First-principles data

1. Sc2TaNbO8 in P2, neutral oxygen vacancy (site 3 of 4), supercell size: 24 atoms, reference: pure elements: DFT (PBE) E_form 6.54 eV
2. titania-II, neutral helium interstitial, O-rich case, periodic cell with 24 atoms: r2SCAN+rVV10 (remark: doubtful: it includes the strain energy of another functional's geometry) E_form 1.75 eV
3. Ga5AlSb6 in P3m1, neutral gallium vacancy (site 1 of 5), supercell size: 36 atoms, reference: pure elements: DFT (r2SCAN) E_form 2.37 eV
4. InGaAl2N4 in P-42m, neutral fluorine interstitial, supercell size: 32 atoms, reference: pure elements: SevenNet-0+D3(BJ) (machine-learned potential) E_form -0.23 eV
5. Hf3ZrO8 in Pmm2, neutral lithium interstitial, supercell size: 24 atoms, reference: pure elements: DFT (PBEsol) E_form 2.00 eV
6. SnBiSbTe4 in R3m, neutral Bi-on-Te antisite (next to 3 Bi), 28-atom cell, from the pure elements: MACE-MPA-0 (machine-learned potential) (remark: doubtful: it includes the strain energy of another functional's geometry) E_form 0.60 eV
7. Si5C4Ge in Cm, neutral carbon vacancy (site 1 of 2), supercell size: 30 atoms, reference: pure elements: DFT (r2SCAN) E_form 2.59 eV
8. WVS2Se2 in P-6m2, neutral selenium vacancy, supercell size: 24 atoms, reference: pure elements: PET-OMat-S (machine-learned potential) (remark: doubtful: it includes the strain energy of another functional's geometry) E_form 2.66 eV